Compound, Space group, System, Theory, Remark, Result
BaLaN₄, "C2, No. 5", -, GGA-PBEsol, -, lowest optical phonon frequency at Γ (imaginary shown as negative) 99.24 cm⁻¹; λ 0.415; mean free path le of conduction electrons at room temperature 5.724 nm
O₆PdPt₂Sr, "Cmmm, No. 65", -, SevenNet-0 (machine-learned potential), -, lowest optical phonon frequency at Γ (imaginary shown as negative) 79.86 cm⁻¹
Al₃VZr₂, "R3̄m, No. 166", -2.4% [0001] uniaxial strain, HSE, doubtful, lowest optical phonon frequency at Γ (imaginary shown as negative) 135.6 cm⁻¹
AlSiCN, P3m1, -2.4% biaxial strain in the (0001) plane, GGA-PBEsol, -, "lowest optical phonon frequency at Γ (imaginary shown as negative) 236.7 cm⁻¹; orientationally averaged electronic relative permittivity εr,∞ 5.794; direction-averaged n(0) 2.407; refractive index difference ne − no 0.032"
Ge₂SiSn₃, "Imm2, No. 44", -, r²SCAN, -, lowest optical phonon frequency at Γ (imaginary shown as negative) 60.12 cm⁻¹; orientation-averaged phonon thermal conductivity at room temperature 22.41 W m⁻¹ K⁻¹; average lattice thermal conductivity of the isotopically pure crystal at room temperature 24.71 W m⁻¹ K⁻¹
chalcopyrite BCuSe₂, -, -3% (100) biaxial strain, HISS+SOC, -, lowest optical phonon frequency at Γ (imaginary shown as negative) 72.99 cm⁻¹
ZrGeO4, Cmmm, -, r²SCAN, -, lowest optical phonon frequency at Γ (imaginary shown as negative) 131.6 cm⁻¹
IrKSe₂, "R3m, No. 160", -, SevenNet-l3i5 (machine-learned potential), -, lowest optical phonon frequency at Γ (imaginary shown as negative) 84.27 cm⁻¹
CaAl₂O₄ (calcium monoaluminate), "P2₁/m, No. 11", "(001) biaxial strain, ε∥ = +1.6%, ε⊥ = 0", r²SCAN, -, lowest optical phonon frequency at Γ (imaginary shown as negative) 141.8 cm⁻¹
CaPt₂SnTi, "I4̄m2, No. 119", -, HSE, -, lowest optical phonon frequency at Γ (imaginary shown as negative) 74.80 cm⁻¹
InGa2N2As, P3m1, -, PET-OMat-S (machine-learned potential), -, lowest optical phonon frequency at Γ (imaginary shown as negative) 56.85 cm⁻¹
Fe₇N₂Ni, "I4/mmm, No. 139", -, GGA-PBEsol, -, lowest optical phonon frequency at Γ (imaginary shown as negative) 93.12 cm⁻¹
CrB-type GeY, "Cmcm, No. 63", +0.8% (001) biaxial strain, PET-OMAD-S (machine-learned potential), -, lowest optical phonon frequency at Γ (imaginary shown as negative) 101.0 cm⁻¹
Ta₄Ti, "R3̄m, No. 166", -, LDA, -, lowest optical phonon frequency at Γ (imaginary shown as negative) 98.94 cm⁻¹
brookite titanium(IV) oxide, -, shear strain of +2.25% between the [100] and [001] directions, rigid-ion Morse (force field), -, lowest optical phonon frequency at Γ (imaginary shown as negative) 148.9 cm⁻¹
AlCGd₃, "Pm3̄m, No. 221", -2.4% (001) biaxial strain, GGA-PBEsol, -, lowest optical phonon frequency at Γ (imaginary shown as negative) 42.04 cm⁻¹